{"compound": "AsSb", "space_group": "P6₃/mmc", "method": "DFT (LDA)", "N(E) within ~0.2 eV of E_F [states/eV per atom]": 0.452, "⟨v_F⟩ [10⁵ m/s]": 9.486}
{"compound": "Ti₂Fe₃Al", "space_group": "P4/mmm", "system": "+1% uniaxial strain along [001]", "method": "hybrid DFT (HSE06)", "N(E) within ~0.2 eV of E_F [states/eV per atom]": 0.349}